Crystal, Symmetry, System, Theory, Remark, Result
tetragonal Ag2 Be1 S4 Sn1, I-4, V_{S}, r2SCAN with HSE06 band edges, -, zero phonon line (electron capture at charge +2) 1.21 eV; relaxation energy (electron capture at charge +2) 0.48 eV; mean phonon energy (electron capture at charge +2) 34 meV; lower bound on the Huang Rhys factor (electron capture at charge +2) 14.2; classical barrier to nonradiative capture (electron capture at charge +2) 0.27 eV; emission peak if radiative (electron capture at charge +2) 0.73 eV
orthorhombic Ba1 Cu1 O2, Cmcm, "(010) facet, outermost layer O, subsurface Ba", r²SCAN, -, moment within spheres of topmost atoms (Cu) 0.45 μB
Ba3CaSi2, Ibam, "interstitial Ca, in the growth that favours it most", r2SCAN with HSE06 band edges, further charges may be stable, formation energy with Fermi level at valence band top (charge +2) 0.40 eV; formation energy with Fermi level at valence band top (charge +1) 0.73 eV; formation energy with Fermi level at valence band top (charge 0) 1.07 eV
orthorhombic Be1 Hg1 S2, Pna21, "Eu_{Hg}, in the growth that favours it most", r2SCAN with HSE06 band edges, -, formation energy with Fermi level at valence band top (charge +1) 0.12 eV; formation energy with Fermi level at valence band top (charge 0) 1.01 eV
4H-SiC, -, (F_{C} + Al_{Si}) complex, HSE, -, binding energy (positive if they attract) (Al_Si(-1) + F_C(+3) → Al_Si–F_C(+2)) 2.20 eV; binding energy (positive if they attract) (Al_Si(-1) + F_C(+1) → Al_Si–F_C(0)) 1.47 eV
AgOCN, P21/m, "(100) surface, ending in O over C", r2SCAN+rVV10, -, surface energy 0.25 J/m²
polar orthorhombic HfO2, -, "interstitial Ni diffusion, charge state +2, unpaired electrons: 2", r²SCAN, this method missed its lab check, migration barrier (along [0 0 1]) 2.24 eV
rhombohedral Cu3 Se1 Te3 V1, R3m, "(11-20) facet, outermost layer a half layer of Cu2Te2, subsurface CuVTeSe", r²SCAN, -, outer atoms move out from slab middle (Cu) -0.31 Å; outer atoms move out from slab middle (Te) 0.01 Å
monoclinic Hf1 O4 Zr1, Pc, "(La_{Hf} + Al_{Zr}) complex, an ordered alloy", r²SCAN, -, binding energy (positive if they attract) (Al_Zr(-1) + La_Hf(-1) → Al_Zr–La_Hf(-2)) 0.14 eV
orthorhombic Na2 O9 P2 U1, Pna21, hole self-trapping, r²SCAN, -, trapping energy 0.82 eV; level above valence band 2.11 eV; distortion energy 1.29 eV
Mg3N2, Ia-3, Al on Mg's site, r2SCAN with HSE06 band edges, -, transition level above valence band (+1/0) 2.72 eV; transition level below conduction band (+1/0) 0.03 eV
cubic Mn2 O7 Sc2, Fd-3m, -, r2SCAN+U, -, nearest neighbours (Mn–O) 1.88 Å; nearest neighbours (Sc–O) 2.08 Å
skutterudite PrFe4Sb12, -, "(111) facet, outermost layer Fe (out of 4 Fe), subsurface 3 Sb (out of PrSb6) and 3 Sb", r²SCAN, -, work function 4.30 eV
BaZrSiO5, C2/c, "(130) surface, ending in 2 O over O", r²SCAN, -, outer atoms move out from slab middle (O) -0.16 Å
orthorhombic Ni2 Si1, Pnma, dilute V impurity, r²SCAN, it replaces Ni; with a chemical potential of -0.64 eV for the replaced atom, heat of solution from its element -0.14 eV
SrN2, I4/mmm, "(101) surface, ending in N over N and, on the other side, ending in Sr over N", r²SCAN, -, mean surface energy 1.04 J/m²; mean tensile surface stress averaged over directions -0.5 N/m
monoclinic I3 Pt1, C2/c, "Se_{I}, site 8f at 0.14 0.1 0.12", r2SCAN+rVV10 with HSE06 band edges, -, zero phonon line (hole capture at charge -1) 0.72 eV; relaxation energy (hole capture at charge -1) 0.10 eV; emission peak if radiative (hole capture at charge -1) 0.62 eV; emission width at 300 K (hole capture at charge -1) 0.17 eV
orthorhombic TiNiSi, Pnma, dilute Ga impurity, r²SCAN, it replaces Si; with a chemical potential of -1.8 eV for the replaced atom, heat of solution from its element -0.65 eV
tetragonal S2 Ta3, I4/mmm, -, r2SCAN+rVV10, -, exfoliation energy 35.6 meV/Å²; exfoliation energy 78 meV/atom; layer states at Fermi level 0.32 per eV per atom; layer work function 3.90 eV; layer thickness between outermost nuclei 5.31 Å
2H-MoS2, P63/mmc, (H_{i} + Ti_{Mo}) complex, HSE, -, binding energy (positive if they attract) (Ti_Mo(-1) + H_i(+1) → Ti_Mo–H_i(0)) 0.71 eV; binding energy (positive if they attract) (Ti_Mo(-2) + H_i(+1) → Ti_Mo–H_i(-1)) 1.14 eV
cubic BAs, F-43m, Be on B's site next to a vacancy of B, r²SCAN, -, transition level above valence band (0/-1) 0.26 eV; transition level above valence band (-1/-2) 0.84 eV; transition level above valence band (-2/-3) 1.24 eV
monoclinic Bi6 Mg1 O16 S2, C2, O_{i}, HSE, -, transition level above valence band (+2/+1) 0.49 eV; transition level below conduction band (+2/+1) 3.81 eV; transition level above valence band (+1/0) 0.70 eV; transition level below conduction band (+1/0) 3.60 eV; transition level above valence band (0/-2) 2.06 eV; transition level below conduction band (0/-2) 2.25 eV
monoclinic Ba3 Ca2 N6 Si2, C2/c, Al_{Si}, r2SCAN with HSE06 band edges, -, unpaired electrons (charge +2) 1; unpaired electrons (charge +1) 0.00; unpaired electrons (charge 0) 1; unpaired electrons (charge -1) 0.00
monoclinic Cl1 Er1 Mo1 O4, C2/m, "F_{O}, site 8j at 0.2 0.31 0.15", r2SCAN with HSE06 band edges, 4f levels left out, transition level above valence band (+1/0) 2.64 eV; transition level below conduction band (+1/0) 1.12 eV